Relaxed structures from a DFT study of SiH2CH3 adsorbed on Si-terminated PtSi(011) (axes b < a < c) precovered with 17.7 Pt per nm²

They can include metastable forms and reference structures, such as a clean host or a free molecule. Learned potentials proposed many of the starting structures, and made any amorphous part.

A slab (CH5Pt76Si49), relaxed in rev-vdW-DF2 with the first 48 atoms held:
131
Lattice="13.2958 0 0 -5.9615 11.8844 0 0 0 27.5" pbc="T T F"
Si 6.135 1.099 6
Si 12.101 1.52 6
Si 1.321 4.07 6
Si 7.286 4.491 6
Si -3.494 7.041 6
Si 2.472 7.462 6
Si 4.988 10.012 6
Si -2.342 10.433 6
Pt 3.877 0.831 6.859
Pt 8.06 2.352 6.859
Pt -0.938 3.802 6.859
Pt 3.245 5.323 6.859
Pt 7.544 6.773 6.859
Pt -1.569 8.294 6.859
Pt 2.729 9.744 6.859
Pt 6.912 11.265 6.859
Pt 10.164 0.376 7.21
Pt 1.167 1.826 7.21
Pt 5.35 3.347 7.21
Pt 9.648 4.797 7.21
Pt 0.535 6.318 7.21
Pt 4.834 7.768 7.21
Pt -4.279 9.289 7.21
Pt 0.019 10.739 7.21
Si 7.906 0.108 8.069
Si 10.422 2.658 8.069
Si 3.091 3.079 8.069
Si 5.607 5.629 8.069
Si -1.723 6.051 8.069
Si 0.793 8.601 8.069
Si 6.758 9.022 8.069
Si -4.021 11.572 8.069
Si 4.608 0.151 9.099
Si 7.124 2.701 9.099
Si -0.206 3.122 9.099
Si 2.31 5.672 9.099
Si 8.275 6.093 9.099
Si -2.505 8.643 9.099
Si 3.461 9.065 9.099
Si 5.977 11.615 9.099
Pt 0.567 0.984 9.958
Pt 4.866 2.433 9.958
Pt 9.049 3.955 9.958
Pt 0.051 5.405 9.958
Pt 4.234 6.926 9.958
Pt 8.533 8.376 9.958
Pt -0.58 9.897 9.958
Pt 3.719 11.347 9.958
Pt 11.152 1.951 10.241
Pt 2.165 3.426 10.227
Pt 5.832 9.373 10.228
Pt 6.938 0.457 10.274
Pt 6.34 4.944 10.31
Pt -2.689 6.406 10.253
Pt 1.526 7.893 10.255
Pt -3.28 10.885 10.302
Si 8.871 1.703 11.12
Si -1.95 4.263 11.064
Si -0.735 7.626 11.123
Si 1.713 10.205 11.093
Si 2.929 1.269 11.187
Si 4.107 4.624 11.202
Si 6.588 7.218 11.186
Si 7.788 10.564 11.194
Si 0.784 4.652 12.202
Si 4.46 10.607 12.21
Si -0.432 1.233 12.304
Si 5.505 1.654 12.265
Si 7.994 4.262 12.272
Si 3.254 7.206 12.293
Si 9.163 7.612 12.255
Si -1.588 10.197 12.299
Pt 1.551 2.457 12.78
Pt 5.237 8.421 12.795
Pt 10.439 1.065 12.896
Pt 0.839 6.979 12.949
Pt 10.027 5.428 12.972
Pt -1.199 3.478 13.124
Pt 5.651 3.94 13.144
Pt -3.935 9.875 13.143
Pt 0.423 11.359 13.096
Pt 7.791 2.017 13.248
Pt 3.038 5.048 13.24
Pt -1.817 7.926 13.226
Pt 2.482 9.422 13.153
Pt 6.744 10.95 13.25
Pt 3.617 0.482 13.367
Pt 7.273 6.429 13.361
Si 9.777 3.276 14.188
Si -0.997 5.761 14.231
Si 0.175 9.146 14.215
Si 2.699 11.759 14.243
Si 4.374 2.44 14.684
Si 8.015 8.387 14.666
Pt 0.061 1.533 14.894
Si 5.422 5.683 14.904
Pt 3.745 7.444 14.879
Si -4.257 11.637 14.867
Pt 2.228 3.309 15.308
Pt 5.888 9.259 15.355
Pt 5.234 11.861 15.382
Pt 1.566 5.925 15.461
Pt 6.432 1.855 15.833
Pt -0.281 4.134 15.849
Pt -3.209 7.812 15.779
Pt 3.389 10.078 15.792
Pt 10.5 5.163 15.932
Pt 11.004 2.482 16.032
Pt 4.401 0.156 16.137
Pt 8.076 6.091 16.137
Pt 8.544 3.454 16.205
Pt 1.384 8.42 16.218
Pt -1.116 9.395 16.166
Pt 0.886 11.123 16.213
Pt -0.761 6.767 16.34
Pt 8.914 0.857 16.366
Pt 3.728 5.236 16.624
Pt 6.186 4.352 16.721
Pt -3.466 10.308 16.664
Pt 7.371 11.195 16.653
Pt 2.015 1.1 16.847
Pt 5.693 7.037 16.872
Pt 4.157 2.669 17.07
Pt 7.832 8.611 17.064
H 1.907 8.243 17.922
Si 1.48 9.884 18.174
H 3.872 10.433 18.705
H 0.276 9.735 19.049
C 2.91 10.483 19.231
H 2.731 11.528 19.532
H 2.961 9.864 20.141

A slab (CH5Pt76Si49), relaxed in rev-vdW-DF2 with the first 48 atoms held:
131
Lattice="13.2958 0 0 -5.9615 11.8844 0 0 0 27.5" pbc="T T F"
Si 6.135 1.099 6
Si 12.101 1.52 6
Si 1.321 4.07 6
Si 7.286 4.491 6
Si -3.494 7.041 6
Si 2.472 7.462 6
Si 4.988 10.012 6
Si -2.342 10.433 6
Pt 3.877 0.831 6.859
Pt 8.06 2.352 6.859
Pt -0.938 3.802 6.859
Pt 3.245 5.323 6.859
Pt 7.544 6.773 6.859
Pt -1.569 8.294 6.859
Pt 2.729 9.744 6.859
Pt 6.912 11.265 6.859
Pt 10.164 0.376 7.21
Pt 1.167 1.826 7.21
Pt 5.35 3.347 7.21
Pt 9.648 4.797 7.21
Pt 0.535 6.318 7.21
Pt 4.834 7.768 7.21
Pt -4.279 9.289 7.21
Pt 0.019 10.739 7.21
Si 7.906 0.108 8.069
Si 10.422 2.658 8.069
Si 3.091 3.079 8.069
Si 5.607 5.629 8.069
Si -1.723 6.051 8.069
Si 0.793 8.601 8.069
Si 6.758 9.022 8.069
Si -4.021 11.572 8.069
Si 4.608 0.151 9.099
Si 7.124 2.701 9.099
Si -0.206 3.122 9.099
Si 2.31 5.672 9.099
Si 8.275 6.093 9.099
Si -2.505 8.643 9.099
Si 3.461 9.065 9.099
Si 5.977 11.615 9.099
Pt 0.567 0.984 9.958
Pt 4.866 2.433 9.958
Pt 9.049 3.955 9.958
Pt 0.051 5.405 9.958
Pt 4.234 6.926 9.958
Pt 8.533 8.376 9.958
Pt -0.58 9.897 9.958
Pt 3.719 11.347 9.958
Pt 2.16 3.44 10.212
Pt 1.516 7.899 10.225
Pt 5.832 9.374 10.238
Pt 6.938 0.453 10.257
Pt 11.147 1.966 10.259
Pt 6.36 4.947 10.274
Pt -2.688 6.384 10.262
Pt -3.274 10.887 10.28
Si 8.865 1.7 11.121
Si -1.938 4.259 11.135
Si -0.781 7.654 11.12
Si 1.711 10.199 11.078
Si 2.959 1.269 11.168
Si 4.12 4.624 11.158
Si 6.607 7.209 11.185
Si 7.797 10.562 11.188
Si 4.426 10.576 12.216
Si -0.52 1.122 12.291
Si 5.563 1.694 12.253
Si 8.07 4.273 12.285
Si 0.759 4.649 12.262
Si 3.179 7.06 12.296
Si 9.188 7.663 12.274
Si -1.572 10.227 12.292
Pt 1.43 2.366 12.672
Pt 0.816 7.037 12.835
Pt 5.124 8.318 12.757
Pt 10.443 1.071 12.9
Pt 5.754 3.991 13.026
Pt 10.026 5.476 13.046
Pt 0.433 11.389 13.043
Pt 2.453 9.418 13.141
Pt -3.898 9.96 13.082
Pt 7.817 1.997 13.25
Pt 3.058 4.839 13.239
Pt 6.667 10.77 13.239
Pt -1.211 3.524 13.254
Pt -1.826 7.96 13.269
Pt 3.705 0.558 13.351
Pt 7.312 6.502 13.374
Si 9.794 3.194 14.236
Si 2.728 11.648 14.227
Si -1.028 5.802 14.283
Si 0.158 9.15 14.251
Si 4.503 2.643 14.67
Si 5.393 5.806 14.723
Si 7.998 8.62 14.664
Pt -0.024 1.174 14.76
Pt 3.49 7.229 14.83
Si -4.012 11.793 14.869
Pt 2.216 2.929 15.142
Pt 1.237 5.517 15.172
Pt 5.718 9.015 15.321
Pt 5.03 11.609 15.305
Pt -3.432 7.457 15.694
Pt 3.162 9.784 15.865
Pt 6.17 1.49 15.959
Pt 10.341 4.847 15.986
Pt 0.645 10.759 16.024
Pt 8.265 3.142 16.061
Pt 7.842 5.77 16.101
Pt 1.17 8.059 16.075
Pt -1.363 9.075 16.138
Pt -0.314 3.602 16.155
Pt -1.837 11.722 16.168
Pt 5.817 4.083 16.333
Pt 8.632 0.53 16.393
Pt 10.746 2.126 16.372
Pt -3.827 10.011 16.394
Pt -0.924 6.464 16.487
Pt 3.382 5.044 16.618
Pt 5.43 6.762 16.856
Pt 7.028 10.963 16.875
Pt 7.589 8.273 17.044
Pt 1.711 0.839 17.149
H 11.305 3.772 17.076
Pt 3.928 2.405 17.165
Si -0.561 1.399 17.529
H 2.494 2.207 18.052
C 12.392 1.727 19.36
H 11.327 1.565 19.581
H -0.647 2.773 19.591
H -0.295 1.058 19.985

A slab (CH5Pt76Si49), relaxed in rev-vdW-DF2 with the first 48 atoms held:
131
Lattice="13.2958 0 0 -5.9615 11.8844 0 0 0 27.5" pbc="T T F"
Si 6.135 1.099 6
Si 12.101 1.52 6
Si 1.321 4.07 6
Si 7.286 4.491 6
Si -3.494 7.041 6
Si 2.472 7.462 6
Si 4.988 10.012 6
Si -2.342 10.433 6
Pt 3.877 0.831 6.859
Pt 8.06 2.352 6.859
Pt -0.938 3.802 6.859
Pt 3.245 5.323 6.859
Pt 7.544 6.773 6.859
Pt -1.569 8.294 6.859
Pt 2.729 9.744 6.859
Pt 6.912 11.265 6.859
Pt 10.164 0.376 7.21
Pt 1.167 1.826 7.21
Pt 5.35 3.347 7.21
Pt 9.648 4.797 7.21
Pt 0.535 6.318 7.21
Pt 4.834 7.768 7.21
Pt -4.279 9.289 7.21
Pt 0.019 10.739 7.21
Si 7.906 0.108 8.069
Si 10.422 2.658 8.069
Si 3.091 3.079 8.069
Si 5.607 5.629 8.069
Si -1.723 6.051 8.069
Si 0.793 8.601 8.069
Si 6.758 9.022 8.069
Si -4.021 11.572 8.069
Si 4.608 0.151 9.099
Si 7.124 2.701 9.099
Si -0.206 3.122 9.099
Si 2.31 5.672 9.099
Si 8.275 6.093 9.099
Si -2.505 8.643 9.099
Si 3.461 9.065 9.099
Si 5.977 11.615 9.099
Pt 0.567 0.984 9.958
Pt 4.866 2.433 9.958
Pt 9.049 3.955 9.958
Pt 0.051 5.405 9.958
Pt 4.234 6.926 9.958
Pt 8.533 8.376 9.958
Pt -0.58 9.897 9.958
Pt 3.719 11.347 9.958
Pt 11.148 1.952 10.243
Pt 2.165 3.428 10.228
Pt 1.515 7.895 10.244
Pt 5.833 9.373 10.227
Pt 6.94 0.459 10.255
Pt 6.349 4.944 10.304
Pt -2.685 6.412 10.266
Pt -3.28 10.882 10.305
Si 8.868 1.702 11.124
Si -1.946 4.266 11.067
Si 1.721 10.201 11.079
Si 2.926 1.269 11.185
Si 4.117 4.622 11.19
Si 6.599 7.216 11.184
Si -0.762 7.655 11.156
Si 7.787 10.563 11.199
Si 0.794 4.656 12.203
Si 4.468 10.604 12.207
Si -0.443 1.228 12.3
Si 5.503 1.658 12.262
Si 8.02 4.273 12.281
Si 3.246 7.17 12.292
Si 9.183 7.619 12.269
Si -1.601 10.2 12.305
Pt 1.534 2.449 12.777
Pt 5.221 8.401 12.783
Pt 10.445 1.064 12.896
Pt 0.84 6.998 12.894
Pt 10.046 5.457 12.987
Pt 0.419 11.372 12.971
Pt -1.196 3.49 13.13
Pt 5.677 3.933 13.136
Pt 2.491 9.425 13.145
Pt 3.061 4.997 13.243
Pt -3.943 9.877 13.159
Pt 7.81 2.022 13.256
Pt -1.791 7.979 13.331
Pt 6.731 10.944 13.253
Pt 3.599 0.487 13.368
Pt 7.273 6.431 13.364
Si 9.798 3.272 14.21
Si -0.956 5.765 14.239
Si 2.698 11.736 14.244
Si 0.248 9.161 14.277
Si 4.34 2.459 14.66
Si 8.014 8.386 14.677
Pt 0.022 1.489 14.878
Si 5.399 5.68 14.889
Pt 3.69 7.435 14.861
Si -4.239 11.627 14.907
Pt 2.184 3.278 15.309
Pt 5.861 9.231 15.326
Pt 1.497 5.875 15.368
Pt 5.184 11.825 15.387
Pt 6.389 1.84 15.801
Pt -3.248 7.783 15.848
Pt 3.348 10.042 15.832
Pt -0.334 4.078 15.861
Pt 10.454 5.126 15.913
Pt 0.822 11.091 15.857
Pt 4.357 0.134 16.125
Pt 10.958 2.429 16.079
Pt 8.032 6.062 16.134
Pt 8.504 3.41 16.206
Pt 1.386 8.36 16.235
Pt -1.144 9.355 16.326
Pt 8.855 0.798 16.386
Pt -0.801 6.706 16.378
Pt 3.679 5.224 16.585
Pt 7.344 11.164 16.632
Pt 6.145 4.327 16.696
Pt -3.497 10.284 16.735
Pt 1.973 1.089 16.87
Pt 5.644 7.021 16.858
Pt 4.12 2.654 17.051
Pt 7.785 8.585 17.073
H 1.803 8.411 18.09
Si 0.329 9.12 18.261
H 0.674 10.432 18.877
H -0.709 7.006 19.128
C -0.607 8.043 19.483
H -1.615 8.449 19.654
H -0.059 8.04 20.439

A slab (CH5Pt76Si49), relaxed in rev-vdW-DF2 with the first 48 atoms held:
131
Lattice="13.2958 0 0 -5.9615 11.8844 0 0 0 27.5" pbc="T T F"
Si 6.135 1.099 6
Si 12.101 1.52 6
Si 1.321 4.07 6
Si 7.286 4.491 6
Si -3.494 7.041 6
Si 2.472 7.462 6
Si 4.988 10.012 6
Si -2.342 10.433 6
Pt 3.877 0.831 6.859
Pt 8.06 2.352 6.859
Pt -0.938 3.802 6.859
Pt 3.245 5.323 6.859
Pt 7.544 6.773 6.859
Pt -1.569 8.294 6.859
Pt 2.729 9.744 6.859
Pt 6.912 11.265 6.859
Pt 10.164 0.376 7.21
Pt 1.167 1.826 7.21
Pt 5.35 3.347 7.21
Pt 9.648 4.797 7.21
Pt 0.535 6.318 7.21
Pt 4.834 7.768 7.21
Pt -4.279 9.289 7.21
Pt 0.019 10.739 7.21
Si 7.906 0.108 8.069
Si 10.422 2.658 8.069
Si 3.091 3.079 8.069
Si 5.607 5.629 8.069
Si -1.723 6.051 8.069
Si 0.793 8.601 8.069
Si 6.758 9.022 8.069
Si -4.021 11.572 8.069
Si 4.608 0.151 9.099
Si 7.124 2.701 9.099
Si -0.206 3.122 9.099
Si 2.31 5.672 9.099
Si 8.275 6.093 9.099
Si -2.505 8.643 9.099
Si 3.461 9.065 9.099
Si 5.977 11.615 9.099
Pt 0.567 0.984 9.958
Pt 4.866 2.433 9.958
Pt 9.049 3.955 9.958
Pt 0.051 5.405 9.958
Pt 4.234 6.926 9.958
Pt 8.533 8.376 9.958
Pt -0.58 9.897 9.958
Pt 3.719 11.347 9.958
Pt 11.149 1.951 10.239
Pt 2.161 3.428 10.241
Pt 1.528 7.895 10.244
Pt 5.834 9.373 10.249
Pt 6.944 0.464 10.253
Pt 6.344 4.951 10.307
Pt -2.686 6.396 10.256
Pt -3.288 10.883 10.278
Si 8.869 1.709 11.129
Si -1.942 4.255 11.088
Si -0.737 7.621 11.12
Si 1.73 10.208 11.076
Si 2.922 1.272 11.166
Si 4.109 4.631 11.204
Si 6.576 7.222 11.204
Si 7.781 10.565 11.209
Si 0.798 4.647 12.212
Si 4.48 10.616 12.226
Si -0.44 1.209 12.316
Si 5.527 1.696 12.252
Si 8.006 4.28 12.285
Si 3.273 7.212 12.305
Si 9.173 7.586 12.252
Si -1.569 10.193 12.261
Pt 1.535 2.434 12.8
Pt 5.241 8.443 12.849
Pt 10.461 1.066 12.888
Pt 0.85 6.986 12.919
Pt 10.044 5.431 12.98
Pt 0.43 11.393 12.983
Pt 5.667 3.966 13.138
Pt 2.489 9.433 13.142
Pt -3.885 9.857 13.072
Pt -1.175 3.484 13.155
Pt 3.047 5.055 13.247
Pt -1.793 7.924 13.241
Pt 3.645 0.49 13.321
Pt 7.81 2.026 13.264
Pt 6.825 10.931 13.336
Pt 7.268 6.452 13.382
Si 9.802 3.266 14.203
Si 0.175 9.211 14.171
Si -0.954 5.771 14.275
Si 2.693 11.752 14.276
Si 4.396 2.447 14.682
Si 7.984 8.452 14.652
Si -4.236 11.713 14.68
Si 5.392 5.705 14.904
Pt 3.691 7.453 14.918
Pt 0.082 1.485 14.967
Pt 2.282 3.29 15.289
Pt 5.849 9.267 15.431
Pt 5.179 11.845 15.364
Pt 1.519 5.9 15.456
Pt -3.256 7.804 15.746
Pt 6.389 1.862 15.873
Pt -0.294 4.09 15.877
Pt 10.485 5.158 15.909
Pt 3.318 10.056 15.857
Pt 0.826 11.116 15.924
Pt 4.318 0.185 16.076
Pt 10.978 2.452 16.069
Pt 8.049 6.075 16.139
Pt 1.296 8.418 16.063
Pt -1.182 9.428 16.101
Pt 8.517 3.44 16.197
Pt 8.864 0.829 16.413
Pt -0.789 6.791 16.386
Pt -3.599 10.362 16.463
Pt 3.699 5.232 16.632
Pt 6.15 4.349 16.706
Pt 5.658 7.03 16.889
Pt 7.213 11.189 16.875
Pt 1.869 1.2 17.114
Pt 7.809 8.579 17.083
Pt 4.169 2.653 17.204
H 2.751 2.292 18.165
Si 0.763 0.11 18.847
H -0.226 0.965 19.589
H -3.463 10.366 19.608
C -4.242 10.972 20.087
H -4.937 10.307 20.625
H -3.775 11.644 20.824

A slab (CH5Pt76Si49), relaxed in rev-vdW-DF2 with the first 48 atoms held:
131
Lattice="13.2958 0 0 -5.9615 11.8844 0 0 0 27.5" pbc="T T F"
Si 6.135 1.099 6
Si 12.101 1.52 6
Si 1.321 4.07 6
Si 7.286 4.491 6
Si -3.494 7.041 6
Si 2.472 7.462 6
Si 4.988 10.012 6
Si -2.342 10.433 6
Pt 3.877 0.831 6.859
Pt 8.06 2.352 6.859
Pt -0.938 3.802 6.859
Pt 3.245 5.323 6.859
Pt 7.544 6.773 6.859
Pt -1.569 8.294 6.859
Pt 2.729 9.744 6.859
Pt 6.912 11.265 6.859
Pt 10.164 0.376 7.21
Pt 1.167 1.826 7.21
Pt 5.35 3.347 7.21
Pt 9.648 4.797 7.21
Pt 0.535 6.318 7.21
Pt 4.834 7.768 7.21
Pt -4.279 9.289 7.21
Pt 0.019 10.739 7.21
Si 7.906 0.108 8.069
Si 10.422 2.658 8.069
Si 3.091 3.079 8.069
Si 5.607 5.629 8.069
Si -1.723 6.051 8.069
Si 0.793 8.601 8.069
Si 6.758 9.022 8.069
Si -4.021 11.572 8.069
Si 4.608 0.151 9.099
Si 7.124 2.701 9.099
Si -0.206 3.122 9.099
Si 2.31 5.672 9.099
Si 8.275 6.093 9.099
Si -2.505 8.643 9.099
Si 3.461 9.065 9.099
Si 5.977 11.615 9.099
Pt 0.567 0.984 9.958
Pt 4.866 2.433 9.958
Pt 9.049 3.955 9.958
Pt 0.051 5.405 9.958
Pt 4.234 6.926 9.958
Pt 8.533 8.376 9.958
Pt -0.58 9.897 9.958
Pt 3.719 11.347 9.958
Pt 11.155 1.952 10.246
Pt 2.165 3.428 10.23
Pt 1.525 7.895 10.242
Pt 5.831 9.369 10.229
Pt 6.938 0.462 10.251
Pt 6.346 4.945 10.306
Pt -2.692 6.398 10.278
Pt -3.287 10.886 10.308
Si 8.884 1.689 11.113
Si -1.949 4.262 11.089
Si -0.749 7.638 11.119
Si 1.718 10.206 11.072
Si 2.919 1.273 11.189
Si 4.116 4.622 11.197
Si 6.595 7.215 11.187
Si 7.777 10.566 11.2
Si 0.789 4.655 12.205
Si 4.455 10.593 12.206
Si -0.424 1.257 12.307
Si 5.489 1.67 12.258
Si 8.022 4.266 12.283
Si 3.251 7.182 12.304
Si 9.181 7.599 12.261
Si -1.624 10.202 12.276
Pt 1.562 2.47 12.796
Pt 5.231 8.404 12.792
Pt 10.452 1.04 12.919
Pt 0.827 6.993 12.902
Pt 0.404 11.37 12.98
Pt 5.68 3.94 13.146
Pt 10.047 5.422 13.103
Pt 2.475 9.414 13.128
Pt -3.96 9.882 13.141
Pt 7.799 1.986 13.224
Pt -1.197 3.477 13.152
Pt 3.065 5.02 13.246
Pt -1.82 7.947 13.245
Pt 6.722 10.977 13.246
Pt 3.608 0.486 13.367
Pt 7.288 6.43 13.364
Si 9.748 3.225 14.177
Si -0.929 5.791 14.232
Si 0.158 9.21 14.182
Si 2.675 11.712 14.245
Si 4.37 2.443 14.677
Si 8.043 8.386 14.676
Pt 0.087 1.508 14.902
Si 5.404 5.681 14.895
Pt 3.748 7.46 14.9
Si -4.214 11.617 14.904
Pt 2.231 3.306 15.347
Pt 5.904 9.247 15.331
Pt 1.58 5.905 15.409
Pt 5.247 11.845 15.435
Pt 6.444 1.864 15.791
Pt -0.281 4.128 15.832
Pt -3.189 7.805 15.793
Pt 3.393 10.065 15.843
Pt 0.894 11.104 15.948
Pt 11.005 2.468 16.018
Pt 1.383 8.415 16.026
Pt 4.426 0.145 16.129
Pt 8.081 6.091 16.137
Pt 8.546 3.436 16.201
Pt 10.521 5.156 16.17
Pt -1.07 9.392 16.197
Pt 8.906 0.822 16.365
Pt -0.714 6.786 16.355
Pt 3.727 5.237 16.648
Pt 7.404 11.175 16.645
Pt 6.19 4.352 16.698
Pt -3.428 10.291 16.714
Pt 2.045 1.084 16.874
Pt 5.701 7.034 16.865
Pt 4.179 2.661 17.067
Pt 7.846 8.604 17.07
Si 10.814 4.682 18.474
H -1.417 3.648 18.696
H 9.531 4.111 18.996
H -1.083 6.644 19.18
H -2.824 7.025 19.266
C -2.073 6.242 19.444
H -2.07 5.989 20.517

A slab (CH5Pt76Si49), relaxed in rev-vdW-DF2 with the first 48 atoms held:
131
Lattice="13.2958 0 0 -5.9615 11.8844 0 0 0 27.5" pbc="T T F"
Si 6.135 1.099 6
Si 12.101 1.52 6
Si 1.321 4.07 6
Si 7.286 4.491 6
Si -3.494 7.041 6
Si 2.472 7.462 6
Si 4.988 10.012 6
Si -2.342 10.433 6
Pt 3.877 0.831 6.859
Pt 8.06 2.352 6.859
Pt -0.938 3.802 6.859
Pt 3.245 5.323 6.859
Pt 7.544 6.773 6.859
Pt -1.569 8.294 6.859
Pt 2.729 9.744 6.859
Pt 6.912 11.265 6.859
Pt 10.164 0.376 7.21
Pt 1.167 1.826 7.21
Pt 5.35 3.347 7.21
Pt 9.648 4.797 7.21
Pt 0.535 6.318 7.21
Pt 4.834 7.768 7.21
Pt -4.279 9.289 7.21
Pt 0.019 10.739 7.21
Si 7.906 0.108 8.069
Si 10.422 2.658 8.069
Si 3.091 3.079 8.069
Si 5.607 5.629 8.069
Si -1.723 6.051 8.069
Si 0.793 8.601 8.069
Si 6.758 9.022 8.069
Si -4.021 11.572 8.069
Si 4.608 0.151 9.099
Si 7.124 2.701 9.099
Si -0.206 3.122 9.099
Si 2.31 5.672 9.099
Si 8.275 6.093 9.099
Si -2.505 8.643 9.099
Si 3.461 9.065 9.099
Si 5.977 11.615 9.099
Pt 0.567 0.984 9.958
Pt 4.866 2.433 9.958
Pt 9.049 3.955 9.958
Pt 0.051 5.405 9.958
Pt 4.234 6.926 9.958
Pt 8.533 8.376 9.958
Pt -0.58 9.897 9.958
Pt 3.719 11.347 9.958
Pt 2.163 3.441 10.212
Pt 1.517 7.899 10.228
Pt 5.833 9.376 10.241
Pt 6.937 0.453 10.254
Pt 11.146 1.965 10.257
Pt 6.36 4.947 10.272
Pt -2.689 6.382 10.267
Pt -3.273 10.887 10.278
Si 8.864 1.701 11.117
Si -1.941 4.258 11.136
Si -0.779 7.652 11.118
Si 1.709 10.2 11.079
Si 2.961 1.267 11.166
Si 4.123 4.624 11.159
Si 6.607 7.21 11.183
Si 7.799 10.561 11.192
Si 0.758 4.638 12.245
Si 4.424 10.574 12.218
Si -0.522 1.111 12.288
Si 5.564 1.701 12.256
Si 8.077 4.279 12.285
Si 3.179 7.057 12.298
Si 9.196 7.669 12.275
Si -1.564 10.231 12.293
Pt 1.427 2.36 12.666
Pt 0.814 7.023 12.84
Pt 5.121 8.314 12.759
Pt 10.444 1.076 12.897
Pt 5.754 4.003 13.025
Pt 0.438 11.395 13.049
Pt 10.033 5.484 13.08
Pt 2.447 9.411 13.139
Pt -3.892 9.964 13.078
Pt 7.819 2.003 13.242
Pt 3.045 4.835 13.233
Pt 6.661 10.752 13.245
Pt 3.706 0.559 13.348
Pt -1.216 3.525 13.257
Pt -1.821 7.967 13.265
Pt 7.323 6.507 13.366
Si 9.788 3.207 14.232
Si -0.989 5.799 14.245
Si 2.733 11.646 14.215
Si 0.16 9.149 14.258
Pt -0.03 1.15 14.743
Si 4.487 2.655 14.655
Si 5.421 5.827 14.729
Si 7.983 8.636 14.664
Pt 3.483 7.204 14.839
Si -4.008 11.788 14.869
Pt 2.211 2.919 15.137
Pt 1.254 5.504 15.199
Pt 5.698 9.001 15.332
Pt 5.01 11.608 15.302
Pt -3.461 7.415 15.675
Pt 6.131 1.463 15.946
Pt 3.14 9.768 15.861
Pt 8.213 3.115 16.019
Pt 10.297 4.811 16.038
Pt 0.614 10.731 16.044
Pt -0.346 3.578 16.074
Pt 7.796 5.755 16.113
Pt 1.147 8.038 16.083
Pt -1.392 9.038 16.129
Pt -1.866 11.69 16.184
Pt 5.772 4.064 16.322
Pt 8.597 0.504 16.384
Pt 10.719 2.128 16.381
Pt -3.86 9.982 16.378
Pt -0.956 6.411 16.455
Pt 3.352 5.023 16.686
Pt 5.393 6.745 16.878
Pt 7.001 10.965 16.882
Pt 7.56 8.255 17.045
Pt 1.686 0.819 17.143
Pt 3.901 2.377 17.169
H 10.571 3.642 17.305
Si -0.575 1.437 17.514
H 2.473 2.181 18.058
C -0.87 1.784 19.351
H -0.722 2.859 19.539
H 11.394 1.515 19.621
H -0.169 1.206 19.97

A slab (Pt76Si48), relaxed in rev-vdW-DF2 with the first 48 atoms held:
124
Lattice="13.2958 0 0 -5.9615 11.8844 0 0 0 27.5" pbc="T T F"
Si 6.135 1.099 6
Si 12.101 1.52 6
Si 1.321 4.07 6
Si 7.286 4.491 6
Si -3.494 7.041 6
Si 2.472 7.462 6
Si 4.988 10.012 6
Si -2.342 10.433 6
Pt 3.877 0.831 6.859
Pt 8.06 2.352 6.859
Pt -0.938 3.802 6.859
Pt 3.245 5.323 6.859
Pt 7.544 6.773 6.859
Pt -1.569 8.294 6.859
Pt 2.729 9.744 6.859
Pt 6.912 11.265 6.859
Pt 10.164 0.376 7.21
Pt 1.167 1.826 7.21
Pt 5.35 3.347 7.21
Pt 9.648 4.797 7.21
Pt 0.535 6.318 7.21
Pt 4.834 7.768 7.21
Pt -4.279 9.289 7.21
Pt 0.019 10.739 7.21
Si 7.906 0.108 8.069
Si 10.422 2.658 8.069
Si 3.091 3.079 8.069
Si 5.607 5.629 8.069
Si -1.723 6.051 8.069
Si 0.793 8.601 8.069
Si 6.758 9.022 8.069
Si -4.021 11.572 8.069
Si 4.608 0.151 9.099
Si 7.124 2.701 9.099
Si -0.206 3.122 9.099
Si 2.31 5.672 9.099
Si 8.275 6.093 9.099
Si -2.505 8.643 9.099
Si 3.461 9.065 9.099
Si 5.977 11.615 9.099
Pt 0.567 0.984 9.958
Pt 4.866 2.433 9.958
Pt 9.049 3.955 9.958
Pt 0.051 5.405 9.958
Pt 4.234 6.926 9.958
Pt 8.533 8.376 9.958
Pt -0.58 9.897 9.958
Pt 3.719 11.347 9.958
Pt 11.15 1.952 10.248
Pt 2.165 3.428 10.229
Pt 1.522 7.894 10.249
Pt 5.832 9.37 10.23
Pt 6.941 0.462 10.257
Pt 6.345 4.946 10.309
Pt -2.688 6.404 10.257
Pt -3.284 10.887 10.308
Si 8.879 1.696 11.13
Si -1.948 4.264 11.078
Si -0.748 7.637 11.13
Si 1.72 10.207 11.079
Si 2.926 1.274 11.19
Si 4.112 4.626 11.199
Si 6.592 7.217 11.19
Si 7.78 10.567 11.199
Si 0.788 4.659 12.208
Si 4.457 10.602 12.209
Si -0.426 1.246 12.303
Si 5.505 1.672 12.26
Si 8.014 4.266 12.28
Si 3.244 7.191 12.303
Si 9.173 7.613 12.26
Si -1.613 10.209 12.28
Pt 1.557 2.465 12.792
Pt 5.226 8.409 12.795
Pt 10.452 1.045 12.922
Pt 0.824 6.986 12.925
Pt 10.042 5.434 12.99
Pt 0.414 11.377 12.991
Pt -1.189 3.479 13.138
Pt 5.675 3.945 13.144
Pt 2.48 9.422 13.139
Pt -3.951 9.885 13.143
Pt 3.056 5.029 13.246
Pt 6.727 10.969 13.249
Pt 7.812 2.011 13.254
Pt -1.816 7.952 13.252
Pt 3.616 0.493 13.37
Pt 7.283 6.435 13.369
Si 9.797 3.266 14.201
Si 0.168 9.209 14.2
Si -0.984 5.786 14.264
Si 2.684 11.731 14.268
Si 4.393 2.442 14.685
Si 8.058 8.383 14.684
Pt 0.075 1.505 14.893
Si 5.423 5.679 14.905
Pt 3.745 7.446 14.894
Si -4.21 11.621 14.901
Pt 2.241 3.296 15.33
Pt 5.907 9.239 15.337
Pt 1.572 5.889 15.433
Pt 5.236 11.832 15.427
Pt 6.453 1.856 15.819
Pt -0.279 4.108 15.841
Pt -3.176 7.797 15.819
Pt 3.388 10.05 15.84
Pt 11.011 2.453 16.05
Pt 10.525 5.153 15.95
Pt 1.382 8.396 16.048
Pt 0.897 11.095 15.955
Pt 4.43 0.137 16.132
Pt 8.096 6.079 16.132
Pt 8.565 3.435 16.215
Pt -1.064 9.377 16.212
Pt 8.913 0.818 16.398
Pt -0.716 6.759 16.392
Pt 3.741 5.228 16.632
Pt 7.407 11.171 16.63
Pt 6.204 4.345 16.712
Pt -3.425 10.289 16.706
Pt 2.043 1.085 16.867
Pt 5.711 7.027 16.872
Pt 4.183 2.656 17.069
Pt 7.852 8.598 17.068
